CaBeO2 (space group P3121)
functional: r²SCAN
ion-clamped dielectric constant (r²SCAN): 3.22

ordered CuGaSe$_{1.5}$S$_{0.5}$ (space group C2)
functional: r²SCAN
ion-clamped dielectric constant (r²SCAN): 8.91

CuAg$_{2}$AsO$_{4}$ (space group P1)
functional: r²SCAN
ion-clamped dielectric constant (r²SCAN): 5.91

RhInO$_{3}$ perovskite
functional: r²SCAN
ion-clamped dielectric constant (r²SCAN): 8.55

KYGeS4 (space group P21)
functional: r²SCAN
ion-clamped dielectric constant (r²SCAN): 4.35

CuAu-I ordered In$_{0.5}$Ga$_{0.5}$As
functional: r²SCAN
ion-clamped dielectric constant (r²SCAN): 13.01

SnRbS$_{3}$ (space group P$\bar{1}$)
functional: r²SCAN
ion-clamped dielectric constant (r²SCAN): 4.82

In$_{3}$SbS$_{6}$ (space group P2$_{1}$/m)
functional: r²SCAN
ion-clamped dielectric constant (r²SCAN): 7.55

AlYGeO$_{5}$ (space group Pbam)
functional: r²SCAN
ion-clamped dielectric constant (r²SCAN): 3.61

BeLiP (space group P4/nmm)
functional: r²SCAN
ion-clamped dielectric constant (r²SCAN): 7.49

HfBaN$_{2}$ (space group P4/nmm)
functional: r²SCAN
ion-clamped dielectric constant (r²SCAN): 6.52

stannite Cu2ZnSiTe4 (space group I-42m)
functional: r²SCAN
ion-clamped dielectric constant (r²SCAN): 11.14

In$_{3}$YS$_{6}$ (space group P2$_{1}$/m)
functional: r²SCAN
ion-clamped dielectric constant (r²SCAN): 7.60

silver thioarsenate (space group Pmn2$_{1}$)
functional: r²SCAN
ion-clamped dielectric constant (r²SCAN): 7.56

CdTlLiSe$_{3}$ (space group Cm)
functional: r²SCAN
ion-clamped dielectric constant (r²SCAN): 7.09

LiB$_{6}$C (space group Amm2)
functional: r²SCAN
ion-clamped dielectric constant (r²SCAN): 7.10